DFT results

[r2SCAN meta-GGA] La₅Ru₂Au in No. 69, Au_Ru⁰, 32-atom simulation cell: density of states N(E) averaged over approximately E_F ± 0.4 eV = 0.942 states/eV per atom
[r2SCAN meta-GGA] CrRu2Sn in R-3m, V substituting for Cr, 1 in 8: spin polarisation in the vicinity of the Fermi level = 11.48 %, net spin magnetisation per cell = 2.309 μB, highest spin moment of any atom = 2.748 μB
[DFT (PBEsol)] Ti₅Co in No. 194, (101̄0) surface plane, d_slab = 9.4 Å: surface energy per unit area = 1.9 J/m²
[r2SCAN meta-GGA] YScSn in No. 129, (101) surface plane, d_slab = 7.7 Å: density of states N(E) averaged over approximately E_F ± 0.2 eV = 1.440 states/eV per atom
[GFN1-xTB (tight binding)] Si₁₁C₃ in No. 8, Sb_Si (site 7 of 11), sublattice concentration 1/33: density of states N(E) averaged over approximately E_F ± 0.4 eV = 0.138 states/eV per atom
[PET-OMat-S (machine-learned potential)] Pt5Cu in C2/m: volume = 15 Å^3/atom
[BEEF-vdW] Y₂VAsO₈ in No. 119, Oᵢ⁰, 36-atom supercell, elemental reference states (remark: doubtful: it includes the strain energy of another functional's geometry): ΔE_f = 1.5 eV
[DFT (PBEsol)] W₄Mo₃ in No. 160 (remark: without LO-TO splitting): top zone-centre optical mode = 236 cm^-1
[optB86b-vdW] KLa2TaO6 in C2/m: calculated widest band gap in the vicinity of the Fermi level = 3.848 eV, calculated occupied-unoccupied gap = 3.848 eV
[r2SCAN meta-GGA] PdAg₄Zn₅ in No. 123: unit-cell parameter a = 3.123 angstrom, c lattice constant = 15.57 angstrom, volumetric mass density = 9.457 g/cm³, average nearest-neighbor distance = 2.690 angstrom, minimum atomic pair distance r_min = 2.628 angstrom
[HSE06+D3(BJ)] SbSe₁₁Cl₆ in No. 8, far configuration (remark: doubtful: it includes the strain energy of another functional's geometry): pair interaction energy E_int (negative values indicate attraction) = -2.014 eV
[DFT (PBEsol)] NiSn, (11-20) film, about 14 Å thick, with Sb for the outermost Sn (remark: doubtful): density of states N(E) averaged over approximately E_F ± 0.2 eV = 0.627 states/eV per atom
[r2SCAN meta-GGA] ordered Hf₀.₅Zr₀.₅NbN₂ in No. 2, S_N (next to 1 Hf, 3 Nb and 2 Zr), sublattice concentration 1/16: unit-cell parameter a = 3.208 angstrom, b lattice parameter = 5.556 angstrom, c lattice constant = 5.562 angstrom, ΔV/V (per-atom volumes) = 3.129 %
[mBEEF] BaSn₂Ge₂ in No. 139: density of states N(E) averaged over approximately E_F ± 0.2 eV = 0.383 states/eV per atom
[r2SCAN meta-GGA] TaNi₇As₂ in No. 139, (100) surface plane, d_slab = 5.5 Å: average nearest-neighbor distance = 2.360 angstrom, geometric slab thickness excluding atomic radii = 3.950 angstrom, minimum atomic pair distance r_min = 2.265 angstrom
[HSE06 hybrid DFT] PtB, (11-20) film, about 9 Å thick, with Pd for the outermost Pt: calculated band gap = 0.0 eV